DFT results

Within harmonic transition-state theory on optB88-vdW//rev-vdW-DF2, formation of cyclo[C(C)CHCHC(CC)CHCH]* and H* from cyclo[C(CC)CHCHC(CH)CHCH]* on the Ru(0001) facet (remark: the same calculation in rev-vdW-DF2 missed its lab check on barriers) is found to have a lg(k_fwd/s⁻¹) at 200 °C of 8.5, a lg(k_fwd/s⁻¹) at 300 °C of 9.4, a lg(k_fwd/s⁻¹) at 400 °C of 10.0 and a lg(k_rev/s⁻¹) at 300 °C, site-normalised, unit coverages of 7.3.
the reaction CH3NH2* → CH2NH2* + H* on Si-terminated tetragonal MoSi2(112) was studied in harmonic transition-state theory on optB88-vdW//rev-vdW-DF2 (remark: the same calculation in rev-vdW-DF2 missed its lab check on barriers; the barrier may be too low, as DFT didn't follow the whole path), where its lg(k_fwd/s⁻¹) at 200 °C equals -2.8, its lg(k_fwd/s⁻¹) at 300 °C equals 0.0, its lg(k_fwd/s⁻¹) at 400 °C equals 2.0, its lg(k_rev/s⁻¹) at 300 °C, site-normalised, unit coverages equals 0.1 and its log10 of the reactive sticking coefficient at 300 °C equals -6.4.